DFT results

| Formula | Symmetry | System | Method | Remark | Result |
|---|---|---|---|---|---|
| SnWO5 | C2 | +1% uniaxial strain along [010] | MS2 | - | hole effective mass (harmonic mean over directions) 3.051 m0 |
| CaOF | #12 | +1.2% equibiaxial strain in (001) | PBEsol+D3(BJ)-ATM | doubtful | hole effective mass (harmonic mean over directions) 7.824 m0 |
| C4H6Cl10Si4 | P-1 | at 8 GPa | r²SCAN+D3(BJ) | doubtful | hole effective mass (harmonic mean over directions) 1.612 m0 |
| Lu2S3 | R-3m | +2% biaxial strain in the (0001) plane, other dimensions held | rev-vdW-DF2 | - | hole effective mass (harmonic mean over directions) 0.799 m0; strain energy 7.107 meV per atom; mean in-plane stress σ∥ (positive = tensile) 2.360 GPa |
| ScGa2AlN4 | #6 | [100], [010] shear strain component = +2.25% | DFT (PBEsol) | doubtful | hole effective mass (harmonic mean over directions) 0.682 m0 |
| Al4Te4BrClI2 | #1 | - | rev-vdW-DF2 | - | hole effective mass (harmonic mean over directions) 0.598 m0 |
| Ca2BiInS5 | #36 | at p = 4 GPa | DFT (PBEsol) | - | hole effective mass (harmonic mean over directions) 0.673 m0 |
| Tl6AlGaPtO8 | #216 | - | EV93 | doubtful | hole effective mass (harmonic mean over directions) 1.656 m0 |
| C12H12S4 | P21/c | - | rVV10 | doubtful: the cell isn't fully relaxed | hole effective mass (harmonic mean over directions) 0.910 m0 |
| LuHfNO2 | Imma | - | DFT (r2SCAN) | - | hole effective mass (harmonic mean over directions) 0.421 m0; optical transition energy (median) 7.206 eV |
| Mg2PbCl6 | #162 | (0001) plane strained biaxially by +3%, remaining dimensions unchanged | DFT (PBEsol) | doubtful | hole effective mass (harmonic mean over directions) 1.079 m0 |
| Zr2PtNiSi2 | R3m | - | DFT (PBEsol) | - | hole effective mass (harmonic mean over directions) 0.870 m0 |
| Mg4SSe3 | #25 | - | DFT (PBEsol) | doubtful | hole effective mass (harmonic mean over directions) 0.902 m0 |
| Ba2Lu2O5 | #46 | +0.75% equibiaxial strain in (100) | DFT (PBEsol) | doubtful | hole effective mass (harmonic mean over directions) 0.863 m0 |
| AgHS | #26 | - | DFT (PBEsol) | - | hole effective mass (harmonic mean over directions) 0.589 m0 |
| PbMoO4 | I41/amd | on the lattice of BaMoO4 | DFT (PBEsol) | - | hole effective mass (harmonic mean over directions) 0.808 m0 |
| SeO3 | #63 | - | DFT-LDA | doubtful: it relaxed to a cell whose proportions differ from the given one's by over 8% | hole effective mass (harmonic mean over directions) 1.928 m0 |
| ScInPbI6 | P312 | - | DFT (r2SCAN) | - | hole effective mass (harmonic mean over directions) 1.353 m0; VRH shear modulus G 4.80 GPa; Hill-averaged Young's modulus 12.90 GPa; C11 24.72 GPa; C12 15.39 GPa |
| C3H20N4O10 | #42 | - | r²SCAN+D3(BJ)-ATM | doubtful | hole effective mass (harmonic mean over directions) 6.036 m0 |
| SrSn2Te3 | #71 | - | DFT-LDA | - | hole effective mass (harmonic mean over directions) 0.112 m0; VRH shear modulus G 24.35 GPa; Hill-averaged Young's modulus 62.42 GPa; Poisson's ratio νH in the Hill approximation 0.282; longitudinal sound velocity vl (polycrystalline) 3.641 km/s |
| BaGa2PbO6 | #148 | - | vdW-DF2 | doubtful | hole effective mass (harmonic mean over directions) 3.923 m0 |
| Ba4Au2BiP | #47 | - | TASK | doubtful | hole effective mass (harmonic mean over directions) 0.175 m0 |
| NaTlIn2Cl4 | #10 | - | DFT (r2SCAN) | doubtful | hole effective mass (harmonic mean over directions) 0.391 m0 |
| B7N4P3 | I-4m2 | +3% uniaxial strain along [100] | GFN1-xTB (tight binding) | - | hole effective mass (harmonic mean over directions) 0.528 m0; strain energy 11.38 meV per atom; σ_uniaxial (tensile > 0) 14.27 GPa |
| ScO2 | #12 | -1.2% equibiaxial strain in (001) | r²SCAN+D3(BJ) | doubtful | hole effective mass (harmonic mean over directions) 2.390 m0 |
| LaY4AlO9 | #8 | - | DFT (PBEsol) | doubtful | hole effective mass (harmonic mean over directions) 1.820 m0 |
| Ca2AgCuS2F2 | #115 | - | optB88-vdW | doubtful | hole effective mass (harmonic mean over directions) 0.964 m0 |
| Sn2ZnO3 | P21/m | - | vdW-DF-C09 | - | hole effective mass (harmonic mean over directions) 0.822 m0 |
| C4Br4S3 | #2 | +1.5% equibiaxial strain in (010) | mTASK | doubtful | hole effective mass (harmonic mean over directions) 4.781 m0 |
| BaBi2Sc2Se7 | #155 | - | DFT (r2SCAN) | - | hole effective mass (harmonic mean over directions) 3.057 m0 |
| CsAsCl6 | #216 | - | hybrid DFT (HSE06) | doubtful | hole effective mass (harmonic mean over directions) 3.131 m0 |
| Al2SeS | #11 | in the unit cell of Ga2SeS | r²SCAN+D3(BJ) | - | hole effective mass (harmonic mean over directions) 0.563 m0; VRH shear modulus G 21.87 GPa; Hill-averaged Young's modulus 54.85 GPa |